Computed values

DFT-HSE06 gives the neutral phosphorus vacancy (V_P) in BaPd4SnP2 (P4/mmm, No. 123) (32-atom supercell) a DOS near E_F (about ±0.4 eV) of 0.427 states/eV per atom.

optB88-vdW gives the neutral lanthanum vacancy (V_La) in MgLaSn (P4/nmm, No. 129) (24-atom supercell) a DOS near E_F (about ±0.4 eV) of 0.669 states/eV per atom.

r²SCAN+SOC predicts that Zr2V3Al (R-3m) has a DOS near E_F (about ±0.4 eV) of 1.484 states/eV per atom.

DFT-r2SCAN predicts that Y2Pd2In (P4/mbm, No. 127) has a DOS near E_F (about ±0.4 eV) of 0.544 states/eV per atom.

DFT (LDA) gives Lu substituting for W in WAl5 (P6322) (1 in 8) a DOS near E_F (about ±0.4 eV) of 0.260 states/eV per atom.

DFT (LDA) gives Mo5B3 (Fmmm, No. 69) a DOS near E_F (about ±0.4 eV) of 0.526 states/eV per atom.

OFR2 predicts that neutral bismuth on the antimony site (Bi_Sb) (site 1 of 2) in Y6As2Sb3Bi (P-1, No. 2) (36-atom supercell) has a DOS near E_F (about ±0.4 eV) of 0.136 states/eV per atom.

DFT-HSE06 predicts that the neutral tungsten vacancy (V_W) in NbWSi2C4 (P3m1, No. 156) (32-atom supercell) has a DOS near E_F (about ±0.4 eV) of 0.157 states/eV per atom.